orthorhombic ZrLa2O5 [Pnma], (013) surface plane; r²SCAN; surface energy: 0.96 J/m2
orthorhombic NbCdO3Cl [Pnma]; r2SCAN+rVV10; electron DOS mass: 0.72 mₑ; DOS effective mass m_d* for holes: 16.96 mₑ; smallest splitting between the lowest and next conduction bands near the conduction band minimum: 0.11 eV; electron effective mass in the lightest direction: 0.54 mₑ; electron effective mass in the heaviest direction: 1.10 mₑ; abs(E_c↑ − E_c↓): 0.00 eV
TiTaSi [Fmmm]; r²SCAN; electrical resistivity at 300 K: 28.3 μΩ cm
CsSbS2 [P21/c]; an independent-particle absorption spectrum (r2SCAN, shifted to HSE06's gap); calculated optical absorption edge minus bandgap: 0.17 eV; birefringence at a wavelength of 589 nm: 0.468; real refractive index (589 nm): 2.61